Computed values

Task: estimate the r2SCAN+rVV10 result for initially clean m-HfO₂(001) with 8.5 HF/nm² adsorbed (rearranged structure) (simulation cell with a 1.05 nm² cross-section parallel to the surface) (remark: a rebuilt layer, which a real surface needn't reach; from a provisional projection).
Answer: mean F-Hf ICOHP for added fluorine bonded to 2 Hf -3.88 eV and mean ICOBI per F–Hf bond, added F with 2 Hf neighbors 0.38